Simulation summary

| compound | symmetry | system | expt. | theory | remark | result |
|---|---|---|---|---|---|---|
| amorphous SiO2 slab with 4.1 Si-bound CH3 groups per nm² of surface | - | etch step (*O)3Si(CH3) + HCl(g) → (*O)2SiCl(CH3) + *OH (HCl breaking the Si-O back bond), at the Si that starts bonded to O at 1.61, O at 1.64, O at 1.66 and C at 1.84 Å, whose 1.66 Å bond breaks, 1.45 nm² cell | - | r2SCAN+rVV10 | not checked against measurements; one patch of a glass that a learned potential made; one site of one small amorphous model | adsorption energy before reaction (negative if bound) -0.37 eV; reaction energy (from the separated reactants to the product, at the best site found) -1.16 eV |
| cubic yttria | - | V(Y)-mediated Ge(Y) diffusion, path: the lowest for long-range travel, charge -2 | - | DFT-PBEsol | not checked against measurements | migration barrier 2.48 eV |
| near-interface V_O in a Hf0.5Zr0.5O2/SiO2/Si(001) heterostructure | - | 4.6 Å into the amorphous Hf0.5Zr0.5O2 from interface 2, the first interface of SiO2 with Hf0.5Zr0.5O2, total charge +1, reaction: H in the O vacancy → the vacancy + H on a nearby anion | - | DFT-r2SCAN | one path at one site in one model; an end point may not be fully relaxed; the reactants have a lower arrangement; the end differs between HSE06 and r2SCAN; only H's modes are counted; not checked against measurements | zero-point correction to the forward barrier (with hydrogen) -0.048 eV; zero-point correction to the forward barrier (with deuterium) -0.034 eV; zero-point correction to the reverse barrier (with hydrogen) -0.158 eV; zero-point correction to the reverse barrier (with deuterium) -0.111 eV; zero-point correction to the reaction energy (with hydrogen) 0.110 eV; zero-point correction to the reaction energy (with deuterium) 0.078 eV |
| isolated Br⁰–Rh⁰ atom pair | - | lowest electronic state found, spin-unrestricted | - | scalar-relativistic PBE0 | unlike r2SCAN's | net number of unpaired spins (0.3 Å apart) 2 |
| wet-etch reaction in which aqueous OH⁻ breaks the Si-Si bond of silicon modeled as a Si(OH)3-SiH3 cluster | - | 6 further explicit waters, etchant at 1 mol/L, associative path | - | r2SCAN-D4/SMD//B3LYP-D4 | this method missed its lab check | Gibbs energy of the reactant complex relative to the separated reactants (25 °C) -26.4 kJ/mol; Gibbs energy of the first transition state relative to the separated reactants (Si-O forms and H transfer, 25 °C) 30.8 kJ/mol; Gibbs energy of the first intermediate relative to the separated reactants (adduct, 25 °C) 12.0 kJ/mol; Gibbs energy of the second transition state relative to the separated reactants (Si-Si breaks, 25 °C) 18.7 kJ/mol; Gibbs energy of the second intermediate relative to the separated reactants (with the bond broken and a new group on the center, 25 °C) -26.9 kJ/mol; Gibbs energy of the third transition state relative to the separated reactants (H transfer, 25 °C) -25.4 kJ/mol |
| amorphous In-Ga-Zn oxide (In:Ga:Zn = 1:4:1) | - | Ga atom (bonded to 4 O; to 5 O without the defect; 3.40 Å from the defect) at an O vacancy (charge 0; the missing O was bonded to 1 In and 2 Ga; nearest metals Ga at 1.3 Å, Ga at 1.6 Å, In at 2.2 Å, In at 3.4 Å and Ga at 3.4 Å) | - | DFT-r2SCAN | not checked against measurements; a learned potential made the glass; with the core hole its sign may differ | initial-state Ga 1s binding-energy shift (relative to its element's mean in the defect-free film) -0.27 eV; initial-state Ga 1s binding-energy shift (relative to the same atom without the defect) 0.21 eV |
| ZnSe (zinc selenide) | - | silver at the zinc position (Ag(Zn)) | ZnSe (F-43m): defect level above the valence band = 430 meV (for Ag, acceptor) | DD-RSH-CAM | less sure for a partly filled d or f shell; this method missed its lab check | transition level above valence band (0/-1) 0.69 eV; transition level below conduction band (0/-1) 2.39 eV |
| Mn in place of Ti at the 180° domain wall on (100) in tetragonal PbTiO3 | - | with a and b clamped to SrTiO3, charge 0, defect at (0.5, 0.5, 0.5) of the non-polar parent's cell, one defect per 65 Å² of wall, wall moving held flat | - | r2SCAN on r2SCAN+rVV10 geometries | not checked against measurements | barrier for the wall to step through the defect (easier direction) 0.366 eV; barrier for the wall to step through the defect (harder direction) 0.366 eV; highest overall climb for the wall to pass the defect (easier direction) 0.434 eV; highest overall climb for the wall to pass the defect (harder direction) 0.435 eV; barrier for the same area of wall without the defect 0.330 eV |
| amorphous HfO2 on an amorphous InGaZn4O7 substrate | - | O atom (bonded to 1 Ga at 1.81 Å and 3 Zn at 2.02 to 2.07 Å; 6.9 Å into the amorphous InGaZn4O7 from the interface) in a stack | - | r2SCAN ΔSCF on HSE06 geometries | atoms' shifts narrowly missed their lab check; one small model of the interface | core-level O 1s binding-energy shift (relative to the mean line inside the amorphous InGaZn4O7) 0.51 eV |
| adsorbed Bi cluster of size n = 4 on Ta(110) | - | lowest form found, unreacted with the surface | - | RPBE | the same calculation in r2SCAN+rVV10 missed its lab check | binding energy per atom against isolated adatoms (positive if bound) 0.03 eV; energy to detach one atom as an isolated adatom 0.03 eV; binding energy per atom against free atoms (positive if bound) 3.64 eV; energy to split into adsorbed clusters of 2 and 2 atoms 0.05 eV |
| one H substituting for O in amorphous In-Ga-Zn oxide (In:Ga:Zn = 4:1:1) | - | mean over 3 sites with 4 In around the site | - | DFT-HSE06 | a learned potential made the glass; not checked against measurements | reaction energy per H of filling the vacancy from H2 gas (negative if favourable) (charge 0 when empty and +1 when filled, Fermi level at the conduction band minimum) -0.60 eV; reaction energy per H of filling the vacancy from H2 gas (negative if favourable) (charge +2 when empty and +1 when filled, Fermi level at the conduction band minimum) 0.08 eV |
| reaction Rh(MeCp)(chd)* → Rh(cyclo[C(CH2)CHCHCHCH])(chd)* + H* on Rh(111) | - | chd: 1,3-cyclohexadiene | - | rev-vdW-DF2 | this method puts whole depositions too far uphill | reaction energy (each species adsorbed separately) -2.24 eV |
| gaseous WMe6 | - | name: hexamethyltungsten | - | ωB97M-V//ωB97X-D3(BJ) | - | W 5d share of the extra electron's orbital in the relaxed anion 86 %; H 1s share of the extra electron's orbital in the relaxed anion 10 %; root-mean-square radius of the extra electron's orbital in the relaxed anion 1.5 Å |
| RhSi (rhodium silicide) | Pnma | hop of a host Si atom into an adjacent Si vacancy, 2.66 Å jump with fractional vector -0.37, -0.5, 0.11 | - | RPBE + a wind-force scattering model | the same calculation in r2SCAN missed its lab check; may be far off, as the crystal has few carriers; its sign is often wrong in transition metals | electron-wind coefficient K, the wind's effective charge times the resistivity (negative if pushed along the electron flow) (current along the jump) -237 μΩ cm |
| Cl at the symmetric (11-21)[1-100] tilt GB in Ru (hcp) | - | substituting for Ru, 4.77 solute atoms per nm² | - | LAK + Landauer transport | the same calculation in r2SCAN missed its lab check on pure metals' clean boundaries; the solute changed the boundary's structure | specific resistance added to the clean boundary's 0.234 fΩ m²; specific resistance 0.632 fΩ m²; mean electron reflection probability 49.9 %; Landauer conductance per area 0.7889 ×10¹⁵ S/m² |
| O(2×1)/Mo(110) with threefold-hollow adsorption at θ_O = 0.5 | - | O atom (in C5O5W; bonded to C, and to Mo of the surface) of reacted W(CO)6 (split into C5O5W (on Mo and O) and CO (on Mo)), coverage 0.89 per nm² | - | r2SCAN on r2SCAN+rVV10 geometries | other products may be lower | Bader charge of O (ground state) -1.19 e; Bader charge of O (with the core hole, counting its charge) -0.76 e; adsorbate's gain of Bader electrons with the core hole (which overstates the charge transfer) 0.71 |
| (2×1) Si(100) with H on every dimer atom, one each | - | etch step (*Si)SiF3 + HF(g) + H2O(g) → *SiH + H2O(g) + SiF4(g) (HF breaking the last Si-Si back bond, with H2O as the proton's relay; once the site has reacted with 2 HF), 1.18 nm² cell | - | r2SCAN+rVV10 | - | lower bound on the transition state's imaginary frequency 83 cm-1 |
| CH2F2(ads) on clean Cu(111) | - | coverage 1.14 per nm², intact | - | vdW-DF2 | the same calculation in r2SCAN+rVV10 missed its lab check | adsorption energy (negative if bound) -0.19 eV |
| gaseous TiCl(OEt) | - | name: chloro(ethoxo)titanium | - | ωB97M-V//ωB97X-D3(BJ) | - | Ti 4s share of the extra electron's orbital in the relaxed anion 58 %; Ti 3d share of the extra electron's orbital in the relaxed anion 36 %; share of the extra electron's orbital in the relaxed anion that lies outside the free atoms' occupied shells 5 %; root-mean-square radius of the extra electron's orbital in the relaxed anion 2.2 Å |
| Ruddlesden-Popper Sr3Ti2O7 | - | (001) film at 0% biaxial strain, space group I4/mmm, the ideal Ruddlesden-Popper cell's axes a ≤ b | - | DFT-PBEsol | the same calculation in PBEsol on the r2SCAN+rVV10 structure missed its lab check | optical permittivity along a 5.53; optical permittivity along b 5.53; optical permittivity along c 5.26 |
| ZnO:Nb (P63mc, [Nb] = 1.2×10²¹ cm⁻³, 2.78% of Zn sites) | - | periodic array of neutral dopants, at the undoped r2SCAN lattice, site symmetry m, no spin-orbit coupling | - | TASK on r2SCAN geometries | not checked against measurements; another form is close in energy, and other methods may prefer it; the mass is rough, as the band is strongly mixed | band velocity relative to the undoped band's (corrected for the array's band folding, at the Fermi surface) 0.94 |
| low-density a-InGaZnO4 (ρ = 5.53 g/cm³) | - | O atom (bonded to 1 Ga and 2 Zn; 3.69 Å from the defect) at an O vacancy (charge 0; the missing O was bonded to 2 Ga and 2 Zn; nearest metals Ga at 1.2 Å, Zn at 1.8 Å, Zn at 1.9 Å, Ga at 2.6 Å and Ga at 2.9 Å) | - | DFT-r2SCAN | not checked against measurements; a learned potential made the glass; with the core hole its sign may differ | initial-state O 1s binding-energy shift (relative to its element's mean in the defect-free film) 0.09 eV; initial-state O 1s binding-energy shift (relative to the same atom without the defect) 0.01 eV |
| asymmetric 43.2° grain boundary (5 -8 4)/(-10 -2 1) (Σ35) in L12 Zr3Al | - | - | - | RPBE | not checked against measurements | grain boundary energy 0.94 J/m² |
| a-InGaZnO (In:Ga:Zn = 2:1:2) | - | Zn atom (neighbours O at 1.85, 1.91 and 2.10 Å; nearest metal Zn at 2.73 Å; 1.89 Å from the defect) at an O vacancy (charge +1; the missing O was bonded to 1 In and 3 Zn; nearest metals Zn at 1.6 Å, Zn at 1.9 Å, In at 2.5 Å, Zn at 3.2 Å and Zn at 3.5 Å) | - | LAK on r2SCAN geometries | a learned potential made the glass; this form is never the stable one in HSE06 | net s spin on the atom (in its PAW sphere) 0.033 electrons; net p spin on the atom (in its PAW sphere) 0.041 electrons; net d spin on the atom (in its PAW sphere) 0.015 electrons |